We ran HSE06 hybrid DFT on Mo_i in baddeleyite-type HfO2 (total magnetization (μB): 1 for q = +3, 2 for q = +2, metastable minimum for q = +3) and found that its mass-weighted displacement ΔQ between the charge states (+3/+2) is 1.99 amu^½ Å and its largest displacement of an atom between the charge states (+3/+2) is 0.10 Å.